formula & space group & system & theory & remark & E_vac − EF [eV] \\
\hline
PtNiGeSi & P21/m & (010) surface, 5.3 Å film & r²SCAN & doubtful: the cell's symmetry or starting geometry may have kept it from a lower structure & 4.81 \\
CoSi2 & - & (111) surface slab, with a thickness of about 12 Å & GGA-PBE & - & 5.03 \\
VSnO4 & Cmmm & (100) surface, 9.7 Å film & GGA-PBEsol & - & 6.69 \\
Al3Co & Pm-3m & (111) surface, 10.9 Å thick & GGA-PBE & - & 4.27 \\
Mo & - & (111) film, about 13 Å thick, with Au for the outermost Mo & GGA-PBEsol & - & 4.39 \\
CoTiSi & P-62m & (10-10) surface, 5.2 Å thick & GGA-PBE & - & 3.73 \\
Li & - & (0001) surface slab, ~10 Å thick, outermost Li replaced by Sc & r²SCAN & - & 3.89 \\
NiCoAs2 & P-3m1 & (11-20) surface, 3.6 Å thick & optB86b-vdW & - & 4.94 \\